Ga3Cs3Sb2AsH3 [R3, #146] | LAK | average volume per atom: 29 Å3/atom
CuSc3O6 [P-1, #2] | DFT-r2SCAN | average volume per atom: 11 Å3/atom